formula	space group	case	method	result	lab value
PtIrGeSi	No. 6	-	PBE	D(E) averaged from about 0.2 eV below to about 0.2 eV above E_F 0.160 states/eV per atom	-
SiTa	No. 119	-	PBE	D(E) averaged from about 0.2 eV below to about 0.2 eV above E_F 0.523 states/eV per atom; average band velocity magnitude at E_F 6.290 10⁵ m/s	-
TaNbCN	Pm	+3% uniaxial strain along [100]	WC	D(E) averaged from about 0.2 eV below to about 0.2 eV above E_F 0.554 states/eV per atom	-
SbVCl4I4	Pmmm	-	r²SCAN+rVV10	D(E) averaged from about 0.2 eV below to about 0.2 eV above E_F 0.257 states/eV per atom; spin polarization near the Fermi level 8.29 %; maximum local spin moment 1.178 μB	-
Ti	Fm-3m	-	optB86b-vdW	D(E) averaged from about 0.2 eV below to about 0.2 eV above E_F 1.679 states/eV per atom; average band velocity magnitude at E_F 3.514 10⁵ m/s; shear modulus (VRH average) 36.70 GPa; Young's modulus E in the Hill approximation 99.40 GPa; elastic constant C11 138.3 GPa; elastic constant C12 101.5 GPa	Ti (P63/mmc): shear modulus 43.8 GPa (293 K); Ti (hcp, P63/mmc): Young's modulus 120 GPa
ordered HgS0.5Te0.5	No. 166	-	LDA	D(E) averaged from about 0.2 eV below to about 0.2 eV above E_F 0.463 states/eV per atom; average band velocity magnitude at E_F 6.035 10⁵ m/s; ΔE (vs. Pmmn phase) 6.94 meV per atom	-
ordered Si1.5Ge0.5C	No. 44	biaxially strained by -4.5% in the (001) plane, cell otherwise fixed	PBEsol	D(E) averaged from about 0.2 eV below to about 0.2 eV above E_F 0.133 states/eV per atom; ⟨σ_∥⟩ (tension positive) -20.10 GPa	-
Ru5Cu2Al3	P2/m	at 5 GPa	PW91	D(E) averaged from about 0.2 eV below to about 0.2 eV above E_F 1.062 states/eV per atom	-
Ni2Si	I4/mmm	-	PBE	D(E) averaged from about 0.2 eV below to about 0.2 eV above E_F 0.404 states/eV per atom; average band velocity magnitude at E_F 6.511 10⁵ m/s	-
TaW4C5	P-6m2	+4.5% biaxial strain in the (0001) plane, other dimensions held	PBE	D(E) averaged from about 0.2 eV below to about 0.2 eV above E_F 0.290 states/eV per atom	-
VNbN2	No. 25	(001) plane strained biaxially by +0.8%	WC	D(E) averaged from about 0.2 eV below to about 0.2 eV above E_F 0.134 states/eV per atom	-
Mo2GaC MAX phase	P63/mmc	-1.2% biaxial strain in the (0001) plane	PBEsol	D(E) averaged from about 0.2 eV below to about 0.2 eV above E_F 0.551 states/eV per atom; ⟨σ_∥⟩ (tension positive) -2.471 GPa	-